compound, symmetry, system, theory, result
Ti3Nb13, Amm2, "Ta substituting for Nb (site 3 of 7), 1 in 26", GGA-PBEsol, density of states within about 0.4 eV of the Fermi level 1.485 states/eV per atom
V₅Se₂S₂, "C2/m, #12", "neutral antisite vanadium on the Se sublattice, 27-atom simulation cell", MS-PBEl, density of states within about 0.4 eV of the Fermi level 0.651 states/eV per atom
IrCo₆, "P6̄m2, #187", "point defect Pd_Co (site 4 of 7), Pd doping level: 8.33%", r²SCAN, density of states within about 0.4 eV of the Fermi level 0.897 states/eV per atom; spin polarisation near the Fermi level -48.82 %; net spin moment of the cell 21.24 μB; largest spin moment on one atom 1.967 μB
TiAlN2, I-42d, "neutral Ti-on-Al antisite, 32-atom cell", WC, density of states within about 0.4 eV of the Fermi level 0.453 states/eV per atom
Pt13Ag3, Amm2, "neutral Ag vacancy (next to 2 Ag and 10 Pt), 32-atom cell", r²SCAN, density of states within about 0.4 eV of the Fermi level 1.154 states/eV per atom
fcc Fe, -, "point defect Zn_Fe, site fraction 1/27", LDA, density of states within about 0.4 eV of the Fermi level 1.730 states/eV per atom; spin polarisation near the Fermi level -11.35 %; net spin moment of the cell 60.46 μB; largest spin moment on one atom 2.357 μB
MoPt₂SiGe₂, "Pmc2₁, #26", "point defect Va_Ge⁰ (next to 2 Ge, 1 Mo and 5 Pt), 24-atom simulation cell", optB88-vdW, density of states within about 0.4 eV of the Fermi level 0.338 states/eV per atom
TiNbGaC, "P6₃mc, #186", "point defect Ti_Nb⁰, 32-atom simulation cell", GGA-PBEsol, density of states within about 0.4 eV of the Fermi level 0.341 states/eV per atom